Simulation summary

Task: estimate the rSCAN result for hafnium zirconium titanium telluride (HfZrTiTe6) [R3, #146].
Answer: computed band gap 0.0 eV

Q: What does DFT (PBEsol) give for copper bismuth oxide (CuBiO2) [P4mm, #99] (at p = 2 GPa)?
A: The computed band gap is 0.0 eV.